Task: estimate the rev-vdW-DF2 result for monoclinic S1 Se6 Te1 Zr4 (Cm).
Answer: DOS within ~0.4 eV of EF 0.404 states/eV per atom

Task: estimate the LDA+SOC result for orthorhombic Mn3 Ni7 Pd1 Pt1 (Pmmm) (pressure: 1.5 GPa).
Answer: DOS within ~0.4 eV of EF 1.206 states/eV per atom, largest on-site spin moment 3.057 μB and largest absolute orbital contribution to an atom's magnetic moment 0.032 μB

Task: estimate the rVV10 result for monoclinic Pt1 Se6 Sn1 V1 (Cm) (ferromagnetically ordered).
Answer: DOS within ~0.4 eV of EF 0.528 states/eV per atom, spin polarization P close to the Fermi level 48.85 % and largest on-site spin moment 1.346 μB

Q: What does r²SCAN give for orthorhombic As2 Fe1 Pd1 Sr1 (F222)?
A: The DOS within ~0.4 eV of EF is 0.477 states/eV per atom and the largest on-site spin moment is 2.821 μB.

Task: estimate the DFT-LDA result for tetragonal As4 La2 Mn1 Pt3 (P-4m2) (ferromagnetically ordered).
Answer: DOS within ~0.4 eV of EF 0.520 states/eV per atom, spin polarization P close to the Fermi level -30.39 % and largest on-site spin moment 3.254 μB

Task: estimate the rVV10 result for trigonal Hf2 Nb1 S8 Ta1 (P3m1).
Answer: DOS within ~0.4 eV of EF 0.369 states/eV per atom, arithmetic mean of the Voigt and Reuss shear moduli 27.69 GPa, Young's modulus E in the Hill approximation 68.38 GPa, elastic constant C11 141.1 GPa, elastic constant C12 31.12 GPa and elastic constant C13 12.26 GPa

Q: What does OFR2 give for monoclinic As4 Mo1 Nb1 (P2/m)?
A: The DOS within ~0.4 eV of EF is 0.362 states/eV per atom.

Task: estimate the optPBE-vdW result for rhombohedral Cd2 Mg1 Se5 Sn2 (R-3m) (R-3m atomic arrangement with 20% mixed pairs).
Answer: DOS within ~0.4 eV of EF 0.077 states/eV per atom